DFT-r2SCAN gives a Ga atom (bonded to 4 O; 3.97 Å from the defect) at interstitial H (charge -1; as H on metal; nearest metals Zn at 1.6 Å, Zn at 1.8 Å, Ga at 2.8 Å, Zn at 2.9 Å and Zn at 2.9 Å) in amorphous gallium zinc oxide with an atomic Ga:Zn ratio of 1:1 (remark: not checked against measurements; a learned potential made the glass; usually not the lowest form at this charge; without the cell's charged background, about 0.2 eV higher per unit of positive charge; with the core hole its sign may differ) an initial-state Ga 1s binding-energy shift (relative to its element's mean in the defect-free film) of -0.27 eV and an initial-state Ga 1s binding-energy shift (relative to the same atom without the defect) of -0.19 eV.
DFT-PBEsol gives randomly distributed In_W substitutional defects in tungsten [Im-3m] (12.0 defects per 100 lattice sites) a shortest distance from In to the nearest In of 2.78 Å, a shortest distance from In to the nearest W of 2.73 Å and a shortest distance from W to the nearest W of 2.54 Å.
rev-vdW-DF2 predicts that CH3 on Al/Sc-terminated Al3Sc(111) with 8.6 preadsorbed Br atoms/nm² (surface cell area 1.16 nm²) (remark: this method missed its lab check on clean surfaces) has an adsorption energy (negative if bound) of -1.31 eV and a change in adsorption energy from the clean surface (positive if weaker) of 0.86 eV.
RPBE on r²SCAN geometries predicts that vacancy-mediated Ag diffusion in AlOs [Pm-3m] (substitutional on the Os site, paired with V_Os) (remark: not checked against measurements) has a solute-vacancy binding energy (positive if they attract) of 0.27 eV.
harmonic transition-state theory on optB88-vdW//rev-vdW-DF2 gives Al(CH2CHCH2)I2* → Al(CH2CHCH2)I* + I* on the Al-terminated NiAl(100) surface (remark: the same calculation in rev-vdW-DF2 missed its lab check on barriers) a log10 of the forward rate constant in s⁻¹ (200 °C) of 11.4, a log10 of the forward rate constant in s⁻¹ (300 °C) of 11.6, a log10 of the forward rate constant in s⁻¹ (400 °C) of 11.7, a log10 of the backward rate constant in s⁻¹ (300 °C, per site at unit coverages) of 10.3 and a log10 of the reaction probability per collision from the gas (300 °C) of 0.0.
HSE06 (partly with r²SCAN force constants) + T-matrix and Boltzmann transport predicts that S at the N position in beta-silicon nitride [P63/m] (site: N 2c (3-fold axis), charge state: -1, 1E20 defects/cc, w/o free-carrier scattering) (remark: the same calculation in r2SCAN missed its lab check on dopants that give free carriers; the defect's scattering is probably a little low; this method makes the pure crystal's conductivity far too high) has a lattice thermal conductivity at 300 K (perpendicular to c) of 78.7 W/(m K) and a lattice thermal conductivity at 300 K (along c) of 148 W/(m K).
DFT-r2SCAN predicts that a freestanding 2.43-nm-thick (010)-oriented thin film of hafnium disilicide [Cmcm] (conduction along [001] at 300 K, partitioned by atomic-sphere projection weights, slab of 16 atomic layers cleaved to leave Si 2.10 Å above the underlying Hf plane on each face) has a share of the ballistic conductance (layer 1 from the top, Si) of 14.0 %, a share of the ballistic conductance (layer 2 from the top, Hf) of 13.1 %, a share of the ballistic conductance (layer 3 from the top, Si) of 2.3 %, a share of the ballistic conductance (layer 4 from the top, Si) of 1.8 %, a share of the ballistic conductance (layer 5 from the top, Hf) of 7.4 % and a share of the ballistic conductance (layer 6 from the top, Si) of 2.8 %.
transition-state theory on HSE06-D3(BJ)//r²SCAN+rVV10 with a ωB97M-V cluster correction predicts that the reaction Si-O-H* + GaMe3 → Si-O-GaMe2* + CH4 (next cycle's ligand exchange; following O-H* + SiCl4 → O-SiCl3* + HCl and then O-SiCl3* + H2O → O-SiCl2(OH)* + HCl and then O-SiCl2(OH)* + H2O → O-SiCl(OH)2* + HCl and then O-SiCl(OH)2* + H2O → O-Si(OH)3* + HCl; the grafted Si is bonded to one O of the surface) on hydroxylated α-cristobalite SiO2(101) (single silanols, 4.9 OH/nm²) (1.63 nm² supercell) (remark: r2SCAN+rVV10 missed its lab check on barriers) has a log10 of the rate of crossing the barrier in s⁻¹ (from the gas at 1 Torr, per free site, 100 °C) of 0.2, a log10 of the rate of crossing the barrier in s⁻¹ (from the gas at 1 Torr, per free site, 200 °C) of 0.3, a log10 of the rate of crossing the barrier in s⁻¹ (from the gas at 1 Torr, per free site, 300 °C) of 0.3, a log10 of the rate of crossing the barrier in s⁻¹ (from the gas at 1 Torr, per free site, 400 °C) of 0.4, a log10 of the rate constant of crossing the barrier in s⁻¹ (from the adsorbed state, 100 °C) of 1.9 and a log10 of the rate constant of crossing the barrier in s⁻¹ (from the adsorbed state, 200 °C) of 4.3.
r²SCAN with semicore states gives an O atom (bonded to 1 In and 2 Ga at 1.86 to 2.15 Å) in amorphous indium gallium oxide with an atomic In:Ga ratio of 1:2 (no defects, quench #5) (remark: such values missed their lab check; a learned potential made the glass; the sign means little, as η is near 1) a quadrupole coupling C_Q of ¹⁷O of 4.89 MHz.
r²SCAN on r²SCAN+rVV10 geometries predicts that a free-standing (111) slab of polar orthorhombic (Pca21) ZrO2 with 6 cation layers (polar axis [001], 1×2 slab with 2 OH⁻ added to the positively poled face and 2 H⁺ to the negatively poled face, 2 Zr replaced by La and 1 O removed per 92 Å² cell, La in the outermost cation layer of the negatively poled face) (remark: not checked against measurements; includes a lasting rearrangement of the host; sensitive to the arrangement of H) has a change on doping in the vacuum-level step (polarization's positive face minus polarization's negative face) of 0.56 eV.
HSE06 ΔSCF on r²SCAN+rVV10 geometries gives a Zn atom (in C2H5Zn; bonded to C, and to N of the surface) of the adsorbed product of the step ZnEt2 → ZnEt* + Et* on clean AlN(10-10) (θ = 1.08 nm⁻²) (remark: not checked against measurements; the product may have lower forms) a core-level Zn 2p3/2 binding-energy shift (relative to Zn bonded to 2 C in gaseous ZnEt2) of -0.88 eV.
PBEsol on HSE06 geometries predicts that Mn at the Y position in cubic yttrium(III) oxide (charge -1, spin 5/2, on the Y site with 6 O at a mean 2.28 Å, about S6 symmetry, nucleus: Mn with 6 O at 2.30 Å, part of the defect and with the most spin) (remark: not checked against measurements) has a quadrupole coupling eQVzz/h of ⁵⁵Mn of 27.6 MHz.
DFT-r2SCAN predicts that an In atom (bonded to 6 O; 2.69 Å from the defect) at interstitial H (charge -1; as a hydroxyl; nearest metals In at 2.6 Å, In at 2.7 Å, In at 2.7 Å, In at 2.9 Å and In at 3.5 Å) in amorphous In2O3 (remark: such values missed their lab check, which had only other elements; a learned potential made the glass; it may ionize in a larger cell; metals trap two of the electrons, and in HSE06 such forms are almost never as stable as charge +1; includes a lasting rearrangement of the glass) has a quadrupole coupling C_Q of ¹¹⁵In of 210 MHz and a field-gradient asymmetry η of 0.30.
rev-vdW-DF2 gives the reaction RuH2(PF3)* → RuH2* + PF3* on Al/Ru-terminated RuAl(110) (remark: this method missed its lab check; a ligand is bound by another atom than usual; the saddle has no imaginary mode on a rigid slab) an activation barrier from the adsorbed reactant of 0.12 eV.
DFT-HSE06 gives Ba,Mo-codoped polar orthorhombic HfO2 (Pca2₁) with 3.12% Ba and 3.12% Mo on the cation sites (cell and ions relaxed to zero stress, single Hf30BaMoO64 SQS cell) a mean static permittivity (at fixed strain) of 25.9, a static permittivity along the long axis a (at fixed strain) of 20.4, a static permittivity along b (at fixed strain) of 28.0 and a static permittivity along the polar axis c (at fixed strain) of 29.2.
ωB97X-D3(BJ) predicts that the reactant adduct in the vapor-phase protolysis step W(NH2)3Cl2 + NH3 → W(NH2)4Cl + HCl (spin-1/2 state) has a H-Cl distance (bond that the reaction forms) of 2.67 Å and a H-Cl Mayer bond order (bond that the reaction forms) of 0.00.
PBEsol on HSE06 geometries gives K on Ga's site in beta-Ga2O3 [C2/m] (charge +2, spin 2, on the Ga site with 4 O at a mean 1.84 Å, about C1 symmetry, nucleus: O with 2 Ga at 1.85 to 1.87 Å and 1 K at 2.29 Å, 3.77 Å from the atom with the most spin) (remark: a lower, rearranged state exists; the ground state is unsure; the sign means little, as η is near 1) a quadrupole coupling eQVzz/h of ¹⁷O of 7.80 MHz.
r²SCAN+rVV10 gives the etch step *OH + *OH → *O + H2O(g) (H2O forming from OH and a neighbouring OH; once the site has reacted with 2 HCl) on clean TiO2-terminated (001) surface of tetragonal SrTiO3 (1.21 nm² surface cell) a Bader charge of the reacting H atom at the transition state of 0.62 e.
G0W0@ωB97X-D3(BJ)//ωB97X-D3(BJ) gives gaseous LaCl3(NH3) (name: amminetrichlorolanthanum) (remark: not checked against measurements) a binding energy of occupied level 1 (counted from the highest, with levels of like energy grouped) of 11.0 eV, a binding energy of occupied level 2 (counted from the highest, with levels of like energy grouped) of 11.3 eV, a binding energy of occupied level 3 (counted from the highest, with levels of like energy grouped) of 11.8 eV, a binding energy of occupied level 4 (counted from the highest, with levels of like energy grouped) of 13.8 eV, a binding energy of occupied level 5 (counted from the highest, with levels of like energy grouped) of 18.8 eV and a binding energy of occupied level 6 (counted from the highest, with levels of like energy grouped) of 22.9 eV.
ωB97M-V/C-PCM//B3LYP-D4 with no outer waters and a literature proton hydration energy gives aqueous [TiCl5(H2O)]⁻ + e⁻ = [TiCl5(H2O)]²⁻ (remark: the same calculation in ωB97M-V/SMD missed its lab check) a standard reduction potential vs SHE of 0.77 V.
r²SCAN with HSE06 band edges gives a Ta interstitial in wurtzite beryllia [P63mc] (under the most favourable growth conditions for the dopant, Δμ_Ta = 0 eV relative to the elemental phase) (remark: a lower state may be missing; not checked against measurements) a formation energy with Fermi level at valence band top (charge 0) of 15.77 eV and a formation energy with Fermi level at valence band top (charge -1) of 22.76 eV.
DFT-r2SCAN predicts that an O atom (bonded to 1 In and 2 Ga; 3.31 Å from the defect) at an O vacancy (charge +2; the missing O was bonded to 1 Ga and 2 Zn; nearest metals Ga at 2.2 Å, Zn at 2.4 Å, Zn at 2.6 Å, Ga at 3.2 Å and Ga at 3.5 Å) in amorphous 1:4:1 indium-gallium-zinc oxide (remark: not checked against measurements; a learned potential made the glass; includes a lasting rearrangement of the glass; without the cell's charged background, about 0.2 eV higher per unit of positive charge; with the core hole its sign may differ) has an initial-state O 1s binding-energy shift (relative to its element's mean in the defect-free film) of 0.20 eV and an initial-state O 1s binding-energy shift (relative to the same atom without the defect) of 0.39 eV.
ωB97X-D3(BJ) predicts that the gas-phase protolysis MoBr4 + HCl → MoBr3Cl + HBr has an activation entropy at 298 K and 1 bar (from separated reactants, triplet path) of -128.0 J/(mol K) and a zero-point contribution to the activation enthalpy (from separated reactants, triplet path) of 4.3 kJ/mol.
DFT-r2SCAN predicts that a Zn atom (bonded to 5 O; 3.89 Å from the defect) at an O vacancy holding one H (charge +1; as H on metal; the missing O was bonded to 3 Ga; nearest metals Ga at 1.8 Å, Ga at 1.9 Å, Ga at 2.5 Å, Zn at 3.4 Å and Zn at 3.6 Å) in amorphous gallium zinc oxide with an atomic Ga:Zn ratio of 1:2 (remark: such values missed their lab check; a learned potential made the glass; includes a lasting rearrangement of the glass) has a quadrupole coupling C_Q of ⁶⁷Zn of 27.5 MHz and a field-gradient asymmetry η of 0.32.
DD-PBE0 on HSE06 geometries predicts that Tc at the Hf position in monoclinic hafnium dioxide [P21/c] (charge -1, spin 1, about C1 symmetry, nucleus: Tc with 6 O at 2.00 to 2.23 Å, part of the defect and with the most spin) (remark: not checked against measurements) has a quadrupole coupling eQVzz/h of ⁹⁹Tc of -56.0 MHz.
HSE06 ΔSCF on r²SCAN+rVV10 geometries predicts that a surface Ti atom (bonded to 5 O, and to S of the adsorbate; 1.6 Å below the adsorbate-free surface's top heavy atom) beside intact adsorbed MeSH on TiO2(001) (anatase, hydroxylated, terminal OH at 4.7 nm⁻²) (θ = 0.78 nm⁻²) (remark: its lab check passed, but had no case like this; the real surface's full reconstruction is left out; its calibration, in a metal, may not carry over; less sure for a transition metal in a compound) has a core-level Ti 2p3/2 binding energy (from the vacuum level of the adsorbate-free surface, calibrated to one measured line) of 463.56 eV.
DFT-HSE06 predicts that substitutional nitrogen (N_O) with additional fluorine near the a-HfO2/a-In2O3 heterointerface (2.3 Å into the a-In2O3 from interface 1) (remark: one site in one model; includes a wider rearrangement of the stack; an unsure charge correction; its depth differs with its charge; not checked against measurements) has a binding energy (positive if bound) relative to interstitial F 5.8 Å into the amorphous In2O3 (Fermi level at the VBM of amorphous In2O3) of 1.85 eV and a binding energy (positive if bound) relative to interstitial F 5.8 Å into the amorphous In2O3 (Fermi level at mid-gap of amorphous In2O3) of 1.85 eV.
LAK on r²SCAN geometries gives the 36 Zn atoms in amorphous indium zinc oxide with an atomic In:Zn ratio of 1:1 (no defects, quench #5) (remark: such values missed their lab check; a learned potential made the glass) a mean size of the quadrupole coupling C_Q of ⁶⁷Zn (over all) of 22.5 MHz, a mean size of the quadrupole coupling C_Q of ⁶⁷Zn (over the 29 bonded to 4 O) of 22.4 MHz and a mean size of the quadrupole coupling C_Q of ⁶⁷Zn (over the 6 bonded to 5 O) of 18.1 MHz.
DFT-HSE06 predicts that the Cl-Ge pair (Cl_{O}–Ge_{Al}) in alpha-aluminium oxide [R-3c] (charge +1, spin 1/2, about C1 symmetry, nucleus: O with 3 Al at 1.86 to 1.97 Å and 1 Ge at 2.21 Å, 2.21 Å from the atom with the most spin) (remark: this charge is never the stable one) has a principal ¹⁷O hyperfine value (smallest in size) of -24.9 MHz, a principal ¹⁷O hyperfine value (middle in size) of -25.1 MHz, a principal ¹⁷O hyperfine value (largest in size) of -50.3 MHz and a core-polarization part of the isotropic ¹⁷O hyperfine coupling of 6.42 MHz.
DFT-r2SCAN gives Al_Zn at an (a+c)-type threading mixed dislocation in zinc(II) oxide [P63mc] (b = (1/3)⟨11-23⟩, u = [0001], gliding on (1-100), lowest-energy core of those found, linear defect density 1/(10.4 Å)) a distance from Al to its nearest atom (in the bulk, charge +1) of 1.79 Å and a Löwdin charge of Al (in the bulk, charge +1) of 1.10 e.
PBEsol ΔSCF on r²SCAN+rVV10 geometries predicts that a surface Mg atom (bonded to 5 O, and to Cl of the adsorbate; 0.1 Å above the adsorbate-free surface's top heavy atom; one of 2 alike) beside the adsorbed product of the step Si2Cl6 → SiCl3* + SiCl3* (SiCl3 = trichlorosilyl) on clean MgO(100) (θ = 0.71 nm⁻²) (remark: its lab check passed, but had no case like this; the product may have lower forms) has a core-level Mg 2p3/2 binding-energy shift (relative to the substrate's own line) of 0.54 eV.
r²SCAN+rVV10 predicts that the etch step (*O)SiF3 + HCl(g) → *OH + SiClF3(g) (HCl breaking the last Si-O back bond; once the site has reacted with 2 HF; the site also has a dative bond to *NH2) on amorphous Si2N2O surface bearing 1.7 NH2 groups, 3.4 OH groups and 3.4 NH groups per square nanometer (at the Si initially bonded to F at 1.64, 1.64 and 1.67 Å, N at 1.75 Å and O at 1.77 Å, breaking its 1.77 Å bond, 1.18 nm² cell) (remark: not checked against measurements; includes a rearrangement after desorption; its edge-sharing tetrahedra may be unusually reactive; one patch of a glass that a learned potential made; one site of one small amorphous model; the by-product is still bonded; the reference surface relaxed to a lower form; the surface is metastable, as it has a lower form) has a desorption energy of the gaseous product of -0.13 eV.